DFT results

Task: estimate the PBEsol result for As substituting for C in CSi3 in P-4m2 (12.5% As).
Answer: a-axis length 3.498 Å, cell parameter along the c axis 4.990 Å, average distance from the impurity site to the 4 nearest atoms 2.435 Å and lattice volume change on a per-atom basis 4.420 %

Task: estimate the PET-MAD-S 1.6 (machine-learned potential) result for a (001)-oriented pyrite-type PdSe2 surface (9.4 Å film).
Answer: surface energy γ 0.26 J m⁻²